GaAl3O6 (R3), Ge substituting for Ga, 1 in 4; GGA-PBE; net spin moment of the cell: 0.996 μB; largest spin moment on one atom: 0.338 μB
zinc-blende AlP (F-43m), Cd substituting for Al, 1 in 27; PBE0 (remark: doubtful); net spin moment of the cell: 1 μB
hexagonal Y2O3 (No. 164), nitrogen-for-oxygen substitution (N_O) (6-fold site), 5.56% N doping; r²SCAN; net spin moment of the cell: 1.001 μB; largest spin moment on one atom: 0.557 μB
spinel MgGa2O4 (No. 227), neutral antisite magnesium on the gallium sublattice (Mg_Ga), supercell of 28 atoms; PBE+D3; net spin moment of the cell: 0.999 μB; largest spin moment on one atom: 0.069 μB